1. huebnerite manganese(II) tungstate: HSE enthalpy of formation -2.16 eV atom⁻¹ [expt.: formation enthalpy = -1305 kJ/mol, or -2.254 eV/atom (monoclinic, 298 K)]
2. Zn₂GeS₄ in No. 121: HSE calculated smallest valence-to-conduction band separation at the same k-point 3.62 eV
3. Ti₃Fe₅O₁₂ in No. 1: r²SCAN enthalpy of formation -2.33 eV atom⁻¹
4. Na3AgAu2Bi2 in C2/m: HSE calculated VBM–CBM gap 0.00 eV
5. Ni₄LiO₄F in No. 129: r²SCAN+U D_calc 5.99 g cm⁻³, signed distance to the hull of all other phases (positive above) 21 meV per atom
6. FeMnP₄ in No. 10: GGA-PBE largest atomic magnetic moment 0.98 Bohr magnetons, magnetization 0.15 T, absolute spin polarisation at the Fermi level 100 %, min(E_non-FM) − E_FM 16 meV per magnetic atom
7. Zr₅Sb₃S in No. 193: r²SCAN enthalpy of formation -1.06 eV atom⁻¹
8. K3Mn(CO3)As in P21: r²SCAN mean atomic volume 19.2 Å³/atom
9. FeMgY₂O₆ in No. 14: r²SCAN+U calculated smallest valence-to-conduction band separation at the same k-point 0.97 eV
10. Hf3Co4Cu2Al3 in P-3m1: r²SCAN mean atomic volume 14.1 Å³/atom
11. LiCr2F6 in C2/c: r²SCAN largest atomic magnetic moment 3.12 Bohr magnetons, magnetization 0.82 T, min(E_non-FM) − E_FM 5 meV per magnetic atom
12. CuNaTe in No. 107: an optimally tuned hybrid (PBE-based) short-range HFX fraction α_SR (tuned) 34.1 %, quadratic spread of the Wannier function used to tune the functional 3.35 Å²